Computed values

| Compound | Space group | Method | Shear modulus [GPa] | Young's modulus [GPa] |
|---|---|---|---|---|
| BaHgPb | P63mc | r2SCAN meta-GGA | 16 | 40 |